Ca₂PbNP (#123) was studied in RPA@r²SCAN, where its formation energy per atom equals -0.52 eV/atom. Fe₆IrPdAl₈ intermetallic (#139) was studied in vdW-DF-C09 (remark: doubtful: it includes the strain energy of another functional's geometry), where its formation energy per atom equals -0.48 eV/atom. ordered As₂S₁.₅Te₁.₅ (#8) was studied in LDA (remark: doubtful: it includes the strain energy of another functional's geometry), where its formation energy per atom equals -0.10 eV/atom. Within PET-MAD-S 1.6 (machine-learned potential), zirconium thallium cadmium carbide (Zr₄TlCdC₂) (#187) is found to have a formation energy per atom of -0.72 eV/atom. C₁₈H₁₅IF₃NO (#1) was studied in LDA (remark: doubtful: it includes the strain energy of another functional's geometry), where its formation energy per atom equals -0.29 eV/atom. Co3Ni5Ge4 (P3m1) was studied in LDA (remark: doubtful: it includes the strain energy of another functional's geometry), where its formation energy per atom equals -0.25 eV/atom. Pb₂GeMgTe₄ (#65) was studied in r²SCAN, where its formation energy per atom equals -0.42 eV/atom. Within PET-OMat-S (machine-learned potential), Co₃Ga₂Sn₂ intermetallic (#166) is found to have a formation energy per atom of -0.08 eV/atom. Within r²SCAN+SOC, RhCs₃ClF₅ (#8) is found to have a formation energy per atom of -2.45 eV/atom. Within GGA-PBEsol, La₃GeS₂ (#15) is found to have a formation energy per atom of -1.80 eV/atom. ordered CBr₀.₅I₀.₅ (#15) was studied in r²SCAN+D3(BJ), where its formation energy per atom equals 0.14 eV/atom. In₂CO (#166) was studied in r²SCAN+rVV10 (remark: doubtful: it includes the strain energy of another functional's geometry), where its formation energy per atom equals -0.23 eV/atom. Al₇InN₂As₆ (#25) was studied in r²SCAN, where its formation energy per atom equals -0.50 eV/atom. Mg₅PbSe₄Te₂ (#156) was studied in HSE, where its formation energy per atom equals -1.10 eV/atom. VTi₂ intermetallic (#227) was studied in MACE-MPA-0 (machine-learned potential), where its formation energy per atom equals 0.38 eV/atom. SrAg₃ intermetallic (#59) was studied in SOGGA, where its formation energy per atom equals -0.12 eV/atom. Y₃SiN (#63) was studied in MACE-MPA-0 (machine-learned potential), where its formation energy per atom equals -1.03 eV/atom. scandium copper silver oxide (Sc₂CuAgO₄) (#187) was studied in HSE, where its formation energy per atom equals -2.51 eV/atom. platinum nickel sulfide (PtNi₃S₆) (#146) was studied in GGA-PBEsol, where its formation energy per atom equals -0.37 eV/atom. Within LDA, Zn₂Ni₂Co₂ZrHf (#115) (remark: doubtful: it includes the strain energy of another functional's geometry) is found to have a formation energy per atom of -0.39 eV/atom. Within PET-OMat-S (machine-learned potential), erbium nickel arsenide (ErNiAs) (#216) is found to have a formation energy per atom of -0.95 eV/atom. Within LDA, Cu2ZnPbS4 (I-42m) (remark: doubtful: it includes the strain energy of another functional's geometry) is found to have a formation energy per atom of -0.45 eV/atom. Within r²SCAN+rVV10, Pb3In2O6 (I4/mmm) (remark: doubtful: it includes the strain energy of another functional's geometry) is found to have a formation energy per atom of -1.39 eV/atom. potassium mercury chloride (KHg₂Cl₅) (#71) was studied in vdW-DF-cx (remark: doubtful: it relaxed to a cell whose proportions differ from the given one's by over 8%), where its formation energy per atom equals -1.23 eV/atom. PdBaS₂O (#63) was studied in HSE (remark: doubtful: it includes the strain energy of another functional's geometry), where its formation energy per atom equals -1.08 eV/atom. Mn5Pt (P-62m) was studied in optB88-vdW, where its formation energy per atom equals -0.08 eV/atom. Rh₅Al₃ intermetallic (#65) was studied in TM (remark: doubtful: it includes the strain energy of another functional's geometry), where its formation energy per atom equals -0.73 eV/atom. Within HSE, TiCuAl₂ intermetallic (#123) (remark: doubtful: it includes the strain energy of another functional's geometry) is found to have a formation energy per atom of -0.37 eV/atom. Within r²SCAN, Ti₃Ru₂Ga₃ intermetallic (#189) is found to have a formation energy per atom of -0.53 eV/atom. Within SevenNet-0 (machine-learned potential), Ti3NbMn4 (Fmmm) is found to have a formation energy per atom of -0.30 eV/atom. Within AM05, AuBa₂O₂I (#166) (remark: doubtful: it includes the strain energy of another functional's geometry) is found to have a formation energy per atom of -1.87 eV/atom. Ag₅SbO₄Se (#129) was studied in MACE-MPA-0 (machine-learned potential), where its formation energy per atom equals -0.55 eV/atom.